KNaGe2As2 [P3m1], (11-20) surface, 3.8 Å film
functional: PBEsol+D3(BJ)
electron affinity: 2.33 eV

SnLaMg2Ge (100) surface [I4mm], 8.8 Å film
functional: DFT (LDA)
remark: doubtful: it includes the strain energy of another functional's geometry
surface formation energy: 1.11 J/m²

ordered Si0.5Sn0.5 [C2]
functional: DFT-r2SCAN
volume: 26.7 Å³/atom

D88 Zr5Si3, Ca substitutional on Zr (CaZr) (15-fold site), 1 in 20
functional: optB88-vdW
density of states within about 0.4 eV of the Fermi energy: 0.534 states/eV per atom

Pb3O4 [P42/mbc], Ag substituting for Pb (6-fold site), 1 in 12
functional: DFT-PBEsol
substitution energy: 3.48 eV

Zn3Se2Te [P63mc]
functional: DFT-PBEsol
enthalpy of formation: -0.55 eV atom⁻¹

In2S5 [Cc]
functional: DFT-r2SCAN
lattice parameter along the a axis: 4.026 Å
length of lattice vector b: 15.26 Å
c: 11.20 Å

C40 titanium disilicide [P6222], Cd substitutional on Si (CdSi), 16.7% Cd
functional: DFT-r2SCAN
lattice parameter along the a axis: 4.831 Å
c: 6.728 Å
average nearest-neighbor distance at the 10-coordinate dopant site: 2.779 Å
ΔV_atom/V_atom: 8.285 %

bismuth indate [R3c], Ti substitutional on Bi (TiBi), 1 in 8
functional: DFT-r2SCAN
substitution energy: -3.31 eV

Al2B2Sb3As [Cm]
functional: r²SCAN+rVV10
volume: 22.0 Å³/atom

NbTaV2O8 (001) surface [Immm], 10.0 Å film
functional: DFT-r2SCAN
surface formation energy: 0.71 J/m²

Hf2SiAsTe2, nanosheet
functional: DFT-PBEsol
remark: doubtful
density of states within about 0.4 eV of the Fermi energy: 0.252 states/eV per atom